{"compound": "gaseous Al(OEt)3⁺", "system": "doublet, cation of: triethoxoaluminium", "method": "ωB97X-D3(BJ)", "ZPE correction [eV]": 5.719}
{"compound": "gaseous NiCl2(PH3)⁻", "system": "doublet, anion of: dichloro(phosphine)nickel", "method": "ωB97X-D3(BJ)", "ZPE correction [eV]": 0.781, "smallest harmonic wavenumber [cm⁻¹]": 33, "highest harmonic vibrational frequency [cm⁻¹]": 2448}
{"compound": "gaseous IrF3(NH2)⁺", "system": "triplet, cation of: amidotrifluoroiridium", "method": "ωB97X-D3(BJ)", "remark": "a ground state's spin is unsure", "ZPE correction [eV]": 0.898, "smallest harmonic wavenumber [cm⁻¹]": 84, "highest harmonic vibrational frequency [cm⁻¹]": 3507}
{"compound": "gaseous SnI", "system": "name: tin monoiodide", "method": "ωB97X-D3(BJ)", "ZPE correction [eV]": 0.014, "vibrational wavenumber in the harmonic approximation [cm⁻¹]": 218}
{"compound": "gaseous ZnCl(dmae)⁺", "system": "doublet, rearranged, cation of: chloro(2-dimethylaminoethoxo)zinc", "method": "ωB97X-D3(BJ)", "ZPE correction [eV]": 3.942}
{"compound": "gaseous ZnCpEt⁺", "system": "doublet, rearranged, cation of: (cyclopentadienyl)(ethyl)zinc", "method": "ωB97X-D3(BJ)", "ZPE correction [eV]": 3.997}
{"compound": "gaseous TaHCl4", "system": "name: tetrachlorohydridotantalum", "method": "ωB97X-D3(BJ)", "ZPE correction [eV]": 0.358, "smallest harmonic wavenumber [cm⁻¹]": 89, "highest harmonic vibrational frequency [cm⁻¹]": 2021}
{"compound": "gaseous Co(CO)2(NO)(NCMe)⁺", "system": "doublet, cation of: (acetonitrile)dicarbonyl(nitrosyl)cobalt", "method": "ωB97X-D3(BJ)", "ZPE correction [eV]": 1.885}
{"compound": "gaseous WCl5(NH2)", "system": "name: amidopentachlorotungsten", "method": "ωB97X-D3(BJ)", "ZPE correction [eV]": 0.922}
{"compound": "gaseous ZrCl3⁻", "system": "singlet, anion of: zirconium trichloride", "method": "ωB97X-D3(BJ)", "remark": "a ground state's spin is unsure", "ZPE correction [eV]": 0.070}
{"compound": "gaseous MgMe(OH)⁻", "system": "doublet, anion of: hydroxo(methyl)magnesium", "method": "ωB97X-D3(BJ)", "ZPE correction [eV]": 1.246, "smallest harmonic wavenumber [cm⁻¹]": 46, "highest harmonic vibrational frequency [cm⁻¹]": 3940}
{"compound": "gaseous tBu-amd", "system": "name: the neutral radical of the N,N'-di-tert-butylacetamidinato ligand", "method": "ωB97X-D3(BJ)", "ZPE correction [eV]": 8.107}
{"compound": "gaseous WSCl", "system": "name: chlorosulfidotungsten", "method": "ωB97X-D3(BJ)", "ZPE correction [eV]": 0.064}
{"compound": "gaseous V(NEtMe)4⁻", "system": "triplet, anion of: tetrakis(ethylmethylamido)vanadium", "method": "ωB97X-D3(BJ)", "ZPE correction [eV]": 11.923}
{"compound": "gaseous Sr(O2CH)2⁻", "system": "doublet, anion of: bis(formato)strontium", "method": "ωB97X-D3(BJ)", "ZPE correction [eV]": 1.236}
{"compound": "gaseous AlH2(OSiH3)", "system": "name: dihydrido(siloxo)aluminium", "method": "ωB97X-D3(BJ)", "ZPE correction [eV]": 1.175, "highest harmonic vibrational frequency [cm⁻¹]": 2248}
{"compound": "gaseous InMe(OSiH3)⁻", "system": "singlet, anion of: methyl(siloxo)indium", "method": "ωB97X-D3(BJ)", "ZPE correction [eV]": 1.689}
{"compound": "gaseous As(tBu)Cl2⁺", "system": "doublet, cation of: (tert-butyl)dichloroarsine", "method": "ωB97X-D3(BJ)", "ZPE correction [eV]": 3.387}
{"compound": "gaseous SiH2(NHMe2)", "system": "name: (dimethylamine)dihydridosilicon", "method": "ωB97X-D3(BJ)", "ZPE correction [eV]": 3.047}
{"compound": "gaseous SnMe2(CF3)⁻", "system": "singlet, anion of: dimethyl(trifluoromethyl)tin", "method": "ωB97X-D3(BJ)", "ZPE correction [eV]": 2.265}
{"compound": "gaseous OsO2⁺", "system": "doublet, cation of: osmium dioxide", "method": "ωB97X-D3(BJ)", "ZPE correction [eV]": 0.150}
{"compound": "gaseous AlMe2(SiMe3)⁺", "system": "doublet, cation of: dimethyl(trimethylsilyl)aluminium", "method": "ωB97X-D3(BJ)", "ZPE correction [eV]": 4.972}
{"compound": "gaseous (CF3)2CHOH⁺", "system": "doublet, cation of: hexafluoroisopropanol", "method": "ωB97X-D3(BJ)", "ZPE correction [eV]": 1.679}
{"compound": "gaseous SnCl2Br2", "system": "name: dibromodichlorotin", "method": "ωB97X-D3(BJ)", "ZPE correction [eV]": 0.116, "smallest harmonic wavenumber [cm⁻¹]": 70, "highest harmonic vibrational frequency [cm⁻¹]": 416}
{"compound": "gaseous Si(NHSiMe3)⁺", "system": "singlet, cation of: (trimethylsilylamido)silicon", "method": "ωB97X-D3(BJ)", "ZPE correction [eV]": 3.479}
{"compound": "gaseous Ti(NH2)3(NMe2)", "system": "name: triamido(dimethylamido)titanium", "method": "ωB97X-D3(BJ)", "ZPE correction [eV]": 4.257}
{"compound": "gaseous WCp2H⁻", "system": "singlet, anion of: bis(cyclopentadienyl)hydridotungsten", "method": "ωB97X-D3(BJ)", "ZPE correction [eV]": 4.738}
{"compound": "gaseous Mo(NtBu)H2", "system": "name: (tert-butylimido)dihydridomolybdenum", "method": "ωB97X-D3(BJ)", "ZPE correction [eV]": 3.752}
{"compound": "gaseous HfCp(NH2)2⁺", "system": "singlet, cation of: diamido(cyclopentadienyl)hafnium", "method": "ωB97X-D3(BJ)", "ZPE correction [eV]": 3.673}
{"compound": "gaseous SnH2I", "system": "name: dihydridoiodotin", "method": "ωB97X-D3(BJ)", "ZPE correction [eV]": 0.356}
{"compound": "gaseous PGMEA⁺", "system": "doublet, rearranged, cation of: 1-methoxy-2-propyl acetate", "method": "ωB97X-D3(BJ)", "ZPE correction [eV]": 4.853}
{"compound": "gaseous AlH(NMe3)", "system": "name: hydrido(trimethylamine)aluminium", "method": "ωB97X-D3(BJ)", "ZPE correction [eV]": 3.515}